Calculated properties

With DFT-HSE06, we obtain for an Au interstitial (Au_i) in zincblende GaAs (charge +1) (remark: rough, as an atom is too loosely held to be harmonic) a k_stretch(Au–As) for the 3 nearest As atoms of 5.4 eV/Å² and a k_stretch(Au–Ga) for the 3 nearest Ga atoms of 4.5 eV/Å².